DFT results

Crystal  Space group  Case  Method  Result
gaseous Si(OH)(OMe)3  -  name: hydroxytrimethoxysilane  ωB97X-D3(BJ)  shortest centre–ligand Si–O bond distance 1.627 Å; maximum Si–O distance (central atom to ligand) 1.637 Å; narrowest O–Si–O angle 107 degrees; maximum bond angle θ(O-Si-O) 114 degrees
trigonal silica  #152  α-quartz-type, [2-1-10] compressive loading, uniaxial stress conditions  r2SCAN  smallest silicon–oxygen separation at maximum stress between atoms that were neighbours at zero strain 1.61 Å; d_max(Si–O) at peak stress over pairs that are neighbors at zero strain 1.64 Å